Computed values

formula, symmetry, case, method, remark, result
HgTe4Zn3, #31, "point defect Te_{Zn}, Wyckoff site 2a, x = 0, y = 0.83, z = 0.5", r2SCAN+rVV10 with HSE06 band edges, -, "ZPL (h⁺ capture at q = -2) 1.02 eV; d_FC (hole capture, initial charge state -2) 0.26 eV; mean phonon energy ħω for hole capture at q = -2 10 meV; classical barrier for nonradiative hole capture in charge state -2 0.56 eV; E_em (radiative h⁺ capture, initial charge -2) 0.76 eV; luminescence band width at room temperature for capture of a hole by the defect with charge -2 0.27 eV"
fluorite CaF2, -, V_{F}-H_{i}, PBE0, the atom fills the vacancy; at or just beyond a band edge in HSE06, charge-state transition level (0/2-) referenced to the VBM 9.86 eV; charge-state transition level (0/2-) under the CBM 0.36 eV
DyNiSb2, P4/nmm, "(101) surface, ending in Sb over NiSb", r²SCAN, -, Δz of surface Sb (positive away from the slab center) 0.17 Å
SeZn, -, point defect V_{Zn}, HSE06, -, net magnetic moment of the defect with charge 0 0 Bohr magnetons; net magnetic moment of the defect with charge -1 1 Bohr magnetons; net magnetic moment of the defect with charge -2 0 Bohr magnetons
Pb3ZrTi2O9, Cm, "Ho on Pb's site, site 2a at 0 0 0, in the growth that favours it most", r2SCAN with HSE06 band edges, further charges may be stable, defect formation energy with E_F halfway between the VBM and CBM 0.33 eV
BCoMgO4, #62, point defect Pr_{Mg}, r2SCAN with HSE06 band edges, -, luminescence band width at room temperature for capture of a hole by the defect with charge 0 0.46 eV
Ba8AgN2, C2/m, "(001) surface, ending in Ag over 3 Ba and, on the other side, ending in 3 Ba over Ba", r2SCAN+rVV10, -, averaged surface energy E_surf 0.33 J m⁻²; mean direction-averaged surface stress (tensile positive) 0.0 N/m
O8P2W, #12, point defect Mo_{W}, r2SCAN+rVV10 with HSE06 band edges, "Its formation energy is below zero at every Fermi level, so either the crystal takes up this defect in bulk, or a competing phase that would limit it isn't listed", no. of unpaired electrons for defect charge 0 0.00; no. of unpaired electrons for defect charge -1 1